formula & case & method & remark & orientationally averaged ε∞ \\
\hline
tetragonal P42/nmc phase of HfO2 with Si on 6.25% of the cation sublattice and charge-uncompensated vacancies on 1.56% of the O sublattice & stress-free, one quasi-random Hf30Si2O63 cell & r2SCAN+rVV10 & not checked against measurements; the tetragonal cell is distorted, and is tetragonal only on average & 4.80 \\
t-phase ZrO2 (P42/nmc) with 6.25% Y (cation-site basis) and 1.56% compensating O vacancies (O-site basis) & clamped to the polar phase's (111) plane at +3% biaxial strain, in its own lowest orientation, one quasi-random Zr30Y2O63 cell & PBEsol & not checked against measurements; the tetragonal cell is distorted, and is tetragonal only on average & 5.37 \\